Calculated properties

At the PET-OMat-S (machine-learned potential) level, Pb6Te3Se2S (Pmm2) (remark: doubtful: the cell and its end members may not have kept one structure) shows a Pb2TeSe–Pb2TeS mixing energy (Pmmm endmembers as reference) of 2.399 meV atom⁻¹.